Simulation summary

compound	symmetry	method	reflectivity (450 nm) [%]	reflectivity (550 nm) [%]	reflectivity (633 nm) [%]	reflectivity (650 nm) [%]
NaGaGeTe3	Cmcm, #63	r2SCAN+rVV10	43	47	43	42